First-principles data

monoclinic ordered BeTe0.8S0.2 [#4] by full matrix elements in PBEsol, on HSE06's bands -> hole mobility μh (full matrix elements) 470 cm²/(V s)